Calculations on the zinc beryllium telluride ZnBeTe₂ in R3m with r2SCAN + spin-orbit coupling yield a valence-band spin-orbit splitting Δ_SO of 0.86 eV, a valence-band spin-splitting energy of 0.00 meV, a conduction band spin-splitting energy of 0.00 meV and a conduction-band spin-splitting coefficient α of 0.13 eV Å.

With r2SCAN + spin-orbit coupling, we obtain for the lanthanum rhodium fluoride LaRhF₆ in R-3 a valence-band spin-orbit splitting Δ_SO of 0.23 eV, a valence-band spin-splitting energy of 0.00 meV, a valence-band spin-splitting constant of 0.00 eV Å, a conduction band spin-splitting energy of 0.00 meV and a conduction-band spin-splitting coefficient α of 0.00 eV Å.

Calculations on the ruthenium zirconium silicide Ru₂ZrSi in Fm-3m with r2SCAN + spin-orbit coupling yield a valence-band spin-orbit splitting Δ_SO of 0.11 eV, a valence-band spin-splitting energy of 0.00 meV, a valence-band spin-splitting constant of 0.00 eV Å, a conduction band spin-splitting energy of 0.00 meV and a conduction-band spin-splitting coefficient α of 0.00 eV Å.

With r2SCAN + spin-orbit coupling, we obtain for wurtzite ZnSe in P63mc a valence-band spin-orbit splitting Δ_SO of 0.37 eV, a valence-band spin-splitting energy of 0.00 meV and a conduction band spin-splitting energy of 0.00 meV.